Computed values

a collision-limit estimate on CCSD(T)//PBE0-D3(BJ) predicts that the gas-phase reaction ZrCp2F2 → ZrCp2F + F (remark: not checked against measurements) has a log10 of the upper-bound first-order rate constant (s⁻¹) in the high-pressure limit at 200 °C of -45.4, a log10 of the upper-bound first-order rate constant (s⁻¹) in the high-pressure limit at 300 °C of -34.4 and a log10 of the upper-bound first-order rate constant (s⁻¹) in the high-pressure limit at 400 °C of -26.7.
scalar-relativistic MP2 gives a single gas-phase pair of neutral V and Nb atoms (lowest-lying state found, measured from the free-atom dissociation limit) (remark: not checked against measurements; less sure, as one determinant describes the pair poorly; far from CCSD(T), as second order isn't enough) an interatomic potential energy U(r) at r = 1.8 Å of -8.262 eV.
ωB97M-V//ωB97X-D3(BJ) predicts that the gas-phase dissociation InHMe2 → InMe2 + H (remark: not checked against measurements) has a bond dissociation energy (BDE) at 0 K of 3.05 eV.
optB88-vdW//r²SCAN+rVV10 gives the reaction RuO4 → RuO3* + O* at a full inhibitor layer of butylamine (bound by BuNH2 → C4H10N* + ½ H2; 6.1 per nm²), less one molecule per cell, on bare Cu(111) slab (1.48 nm² of surface per supercell) (remark: not checked against measurements; from a constrained structure, not a true saddle) a transition-state energy relative to the separated reactants of -2.12 eV, an activation barrier from the adsorbed state of 0.75 eV and a change in transition-state energy due to the inhibitor (inhibited − uninhibited, most favorable site on each) of -0.22 eV.
ωB97M(2)//PBE0-D3(BJ) predicts that the gas-phase reaction In(NMe2)2(OH) → In(NMe2)(OH) + NMe2 (remark: not checked against measurements) has a BDE_298 of 234.5 kJ/mol.
r2SCAN gives vacant O site near the boundary between non-crystalline HfO2 and non-crystalline In3GaZn2O8 (1.4 Å into the amorphous HfO2 from interface 2, total charge 0, reaction: the O vacancy + H2 → 2 H on its cations) (remark: one path at one site in one model; the H2 is bound to the site; not checked against measurements) an apparent reaction barrier measured from the isolated neutral site and gaseous H2 of 1.05 eV and a ΔE_FS vs. neutral site + H2(g) of -0.20 eV.
TASK predicts that a Si vacancy near the interface of SiO2 on Si(001) under 1.5% biaxial tension (d = 7.6 Å into Si from interface 1, 4 bonded Si neighbours) (remark: one site in one model; shallow levels aren't counted) has a charge state of lowest formation energy with E_F at the silicon valence band edge of 0.00 e and a charge state of lowest formation energy at the Si conduction band minimum of -1 e.
rev-vdW-DF2 gives the reaction Ni(iPr-dad)2(g) + SiCl4(g) + 2 H2(g) → NiSi(s) + 2 CH3C(CH2)NH2(g) + 2 CH2CNH(g) + 3 C2H4(g) + 4 HCl(g) (iPr-dad: 1,4-diisopropyl-1,4-diazabutadiene) (remark: this method missed its lab check, putting depositions too far uphill) a ΔE_el for the reaction of 8.35 eV, a Δ_rG at 200 °C, p_i = 1 bar for every gas of 1.81 eV, a Δ_rG at 300 °C, p_i = 1 bar for every gas of 0.56 eV and a Δ_rG at 400 °C, p_i = 1 bar for every gas of -0.68 eV.
HSE06 on r²SCAN geometries gives an O atom (bonded to 3 In at 2.05 to 2.15 Å) in amorphous InGaZnO4 (a-InGaZnO4) (undefected host, quenched structure no. 4) (remark: such values missed their lab check; a learned potential made the glass) a C_Q(¹⁷O) of 4.99 MHz.
RPBE//r²SCAN+rVV10 predicts that the reaction Ti(NMe2)4 → Ti(NMe2)3* + NMe2* (Ti(NMe2)4 = tetrakis(dimethylamido)titanium) on bare W(110) slab (1.13 nm² of surface per supercell) (remark: r2SCAN+rVV10 missed its lab check on barriers) has an activation barrier from the adsorbed state of 0.52 eV and a transition-state energy relative to the separated reactants of 0.42 eV.
r²SCAN+rVV10 predicts that wurtzite AlN with Ca on 8.33% of the cation sites and Hf on 8.33% of the cation sites ((0001) film at +1% biaxial strain, one quasi-random Al40Ca4Hf4N48 cell) has a crystal density of 4.008 g/cm3, an effective frequency of polar phonons polarised perpendicular to c of 605 cm-1 and an effective polar phonon frequency for E ∥ c of 528 cm-1.
rev-vdW-DF2//r²SCAN+rVV10 predicts that the etch step (*O)Si(OH)3 + HF(g) → *OH + SiF(OH)3(g) (HF breaking the last Si-O back bond; once the site has reacted with 1 H2O) on geminal-silanol-terminated α-quartz SiO2(0001) (9.7 OH nm⁻²) (simulation box with 1.44 nm² in-plane area) (remark: r2SCAN+rVV10 missed its lab check on barriers) has an activation energy from the adsorbed state of 1.09 eV, a transition-state energy relative to the separated reactants of 0.80 eV, a reverse barrier height measured from the adsorbed product state of 1.59 eV and an overall energy barrier (largest increase from any state to a subsequent one, including desorption) of 1.16 eV.
PBEsol gives a vacant nitrogen site next to phosphorus at the nitrogen position (Va(N)–P(N)) in wurtzite GaN (at the energy minimum of the migration path) (remark: a rival form or path lies close; not checked against measurements) a charge-state +1 relaxation volume, Fermi level pinned to the valence band edge of 12.4 Å^3 and a trace of the relaxation volume tensor for q = +1, E_F at the CBM of 18.0 Å^3.
r²SCAN+rVV10 with HSE06 band edges gives germanium at the tungsten position (Ge(W)) in 2H-WS2 (best-case growth conditions for incorporation, μ_Ge = -1.2 eV and μ_W = -2.74 eV with the elemental standard states as zero) (remark: not checked against measurements) an E_f(q = +1, E_F = E_VBM) of 4.00 eV, an E_f(q = 0, E_F = E_VBM) of 3.87 eV, an E_f(q = -1, E_F = E_VBM) of 4.22 eV, an E_f(q = -2, E_F = E_VBM) of 5.14 eV and a defect formation energy E^f for a mid-gap Fermi level of 3.43 eV.
r²SCAN ΔSCF on r²SCAN+rVV10 geometries predicts that a surface Hf atom (bonded to 6 O, and to N of the adsorbate; 3.2 Å below the adsorbate-free surface's top heavy atom) beside intact adsorbed SiMe3(NMe2) on amorphous HfO2 surface at a coverage of 6.7 OH per nm² (adsorption density 0.84 nm⁻²) (remark: its lab check passed, but had no case like this; one small patch, and a learned potential made the glass; less sure for a transition metal in a compound) has a Hf 4f7/2 CLS relative to the substrate component of 0.28 eV, an initial-state contribution to the Hf 4f7/2 core-level shift relative to the substrate peak of 0.26 eV and a final-state component of the Hf 4f7/2 CLS (referenced to the substrate line) of 0.02 eV.
r2SCAN predicts that Au4 Ca3 (R-3) (cell and coordinates from the r²SCAN meta-GGA) has an average Fermi velocity of 5.77 ×10⁵ m/s.
HSE06 gives an O vacancy near the interface of amorphous Al2O3 on amorphous InGaZn4O7 (2.6 Å into the amorphous InGaZn4O7 from interface 2, at a site bonded to 3 In) (remark: one site in one model; a metastable level; the glass itself may hold the carrier; this method missed its lab check; includes rebonding) an energy of the vertical +1 → 0 charge transition level measured from the valence band edge of amorphous InGaZn4O7 of 2.91 eV, a relaxation energy after the vertical transition from charge +1 to 0 of 0.53 eV, an energy of the vertical 0 → +1 charge transition level measured from the valence band edge of amorphous InGaZn4O7 of 1.36 eV, a relaxation energy after the vertical transition from charge 0 to +1 of 1.02 eV and a ΔQ between the relaxed geometries of charge states +1 and 0 of 6.0 amu^½ Å.
r2SCAN predicts that interfacial S in the Ru(0001)/β-Si3N4(0001) coincidence-lattice supercell (A = 1.58 nm² per solute, coincidence lattice of 25:3 surface meshes, azimuthal rotation 30°, Si3N4 strained by 2.6% and 2.6%) (remark: not checked against measurements; an idealized interface, with no sites tried inside the Si3N4) has an energy change on moving the solute from a substitutional site in bulk Ru to the most stable segregation site of -2.60 eV.
RPBE gives the fluorite NiSi2(111)/NiSi2(111) interface (Si termination on both sides) with 14.3 × 10¹⁴ O atoms/cm² (bottom layer named first, in-plane close-packed rows parallel, upper lead aligned with lower lead) (remark: the same calculation in r2SCAN missed its lab check; an idealized interface; the parted faces rebuild; a lower structure may exist) a W_sep,min of 0.32 J m-2.
ωB97M-V//ωB97X-D3(BJ) gives the gas-phase abstraction Ni(tmeda)Cl2 + CH3 → Ni(CH3N(CH2)CH2CH2N(CH3)CH3)Cl2 + CH4 (tmeda: tetramethylethylenediamine) (remark: this method missed its lab check on activation energies; spin-contaminated) a ΔH‡(298 K) relative to separated reactants on the doublet surface of 111.9 kJ/mol.
HSE06 (relaxed in HSE06) predicts that O at an interstitial site in amorphous In-Ga-Zn oxide (In:Ga:Zn = 2:1:3 at. ratio) (at a site where it rests at charge 0 as a peroxide ion, with O bonded to Zn at 1.95 Å, Zn at 2.13 Å, In at 2.24 Å, and O bonded to Zn at 2.02 Å, Ga at 2.16 Å, Zn at 2.47 Å) (remark: a learned potential made the glass; not checked against measurements, and a related check on crystals missed; one site in one model; includes a lasting rearrangement of the glass) has a (0/2-) charge transition level above the VBM of 1.65 eV.
transition-state theory on optB88-vdW//r²SCAN+rVV10 gives MoO2Cl2 adsorbed on a full inhibitor layer of 3-hexyne (bound by hexyne + H* → C6H11*; 2.7 per nm²), less one molecule per cell, on model native oxide of Mo: a-MoO3, 4.1 OH nm⁻² (supercell area 1.46 nm², p_gas = 10 Pa) (remark: not checked against measurements; one patch of a glass that a learned potential made; with estimated vibrations) a log10(equilibrium coverage) of the molecularly adsorbed species at 400 °C, as a fraction of sites and with reactions neglected of -8.4.
RPBE at r²SCAN's lattice predicts that oxygen at an interstitial site next to platinum at a substitutional site (O(i)–Pt(Si)) in diamond cubic Si (Fd-3m) (charge -1, Cs symmetry, local vibrational mode: the highest of 2, an asymmetric Si-O-Si stretch) has a vibrational wavenumber in the harmonic approximation using a cell with 64 sites and a single k point of 1059 cm-1.
r²SCAN+rVV10//rev-vdW-DF2 gives RuCl2(CO)(ads) on O-precovered Ru(0001) with an O areal density of 9.8 × 10^14 cm⁻² (slab area 1.02 × 10⁻¹⁴ cm² per cell) (remark: the same calculation in rev-vdW-DF2 missed its lab check on clean surfaces; the layer rearranges into a higher form than its reference, and a lower one may exist; an adsorbed state may be short-lived) a change in adsorption energy relative to the clean surface (positive = weaker binding) of 1.52 eV.